Crystal; Symmetry; Case; Theory; Remark; Result
SrSbNO2; #46; -; mBEEF; -; enthalpy of formation -1.51 eV atom⁻¹
Sr2YS3; #164; on the lattice of Ca2YS3; HSEsol; -; calculated band-gap energy 0.00 eV
NbCuCo4; #216; -; GGA-PBEsol; -; "elastic constant C44 107.7 GPa; largest atomic spin magnetic moment 0.799 μB; polycrystalline Poisson's ratio ν (Hill average) 0.312; vL (polycrystal) 6.205 km s⁻¹; transverse acoustic velocity vT in polycrystalline form 3.245 km s⁻¹; Debye temperature from elastic wave velocities 477.9 K"
Pd3Ni3CuAu2In3; P-1; -; GGA-PBEsol; doubtful: the average over energy may be far from the value at the Fermi level itself, and can even change the other way; mean density of states in a window of roughly ±0.4 eV centred on EF 0.411 states/eV per atom
AgZnGaAl2; #107; -; SCAN; -; calculated band-gap energy 0.00 eV
In3Al2As5; #160; -; GFN1-xTB (tight binding); -; average volume per atom 24.9 Å^3/atom
Cu2ZnCl4; #121; -; HSE; -; calculated band-gap energy 3.13 eV
AuCd-type MoPt; -; -; LDA (VWN); -; "mean density of states in a window of roughly ±0.2 eV centred on EF 0.740 states/eV per atom; Fermi velocity averaged over the Fermi surface 3.689 10⁵ m/s"